crystal & symmetry & theory & B$_{0}$ [GPa] \\
\hline
BeCdO2 & I-42d & HSE06 hybrid DFT & 153 \\